We ran Tersoff (force field) on alpha-quartz SiO2 (P3221) and found that its energy difference ΔE with respect to the Cmcm phase is -80.14 meV/atom.
We ran PBEsol+D3 on orthorhombic sodium hydroxide (initial space group P21/m) and found that its energy difference ΔE with respect to the Cmcm phase is 0.00 meV/atom.
When α′-NaV2O5 (relaxed from the Pmn2_1 phase) is calculated with r2SCAN+rVV10 (remark: doubtful: it includes the strain energy of another functional's geometry), the energy difference ΔE with respect to the Cmcm phase is -54.35 meV/atom.
When rhombohedral lanthanum aluminate is calculated with LDA (remark: doubtful: it includes the strain energy of another functional's geometry), the energy difference ΔE with respect to the Cmcm phase is -109.5 meV/atom.
We ran MACE-MPA-0 (machine-learned potential) on hafnium disilicide (P6/mmm) and found that its energy difference ΔE with respect to the Cmcm phase is 430.0 meV/atom.
We ran GGA-PBEsol on silver sulfide (P212121) and found that its energy difference ΔE with respect to the Cmcm phase is 3.32 meV/atom.
When HCrO2 (Pnma) is calculated with r2SCAN+rVV10 (remark: doubtful: it includes the strain energy of another functional's geometry), the energy difference ΔE with respect to the Cmcm phase is -42.82 meV/atom.
When tetragonal SRO (I4/mcm) is calculated with rSCAN (remark: doubtful: it includes the strain energy of another functional's geometry), the energy difference ΔE with respect to the Cmcm phase is -83.49 meV/atom.
We ran WC on alpha-MoO3 (Pnma) (remark: doubtful: it includes the strain energy of another functional's geometry) and found that its energy difference ΔE with respect to the Cmcm phase is -15.11 meV/atom.
When rock-salt lead sulfide is calculated with r²SCAN (remark: doubtful: it includes the strain energy of another functional's geometry), the energy difference ΔE with respect to the Cmcm phase is -22.36 meV/atom.
We ran MACE-MPA-0 (machine-learned potential) on rock-salt germanium monosulfide (remark: doubtful: it includes the strain energy of another functional's geometry) and found that its energy difference ΔE with respect to the Cmcm phase is 9.57 meV/atom.
When silver chloride (Pm-3m) is calculated with PW91 (remark: doubtful: it includes the strain energy of another functional's geometry), the energy difference ΔE with respect to the Cmcm phase is 106.0 meV/atom.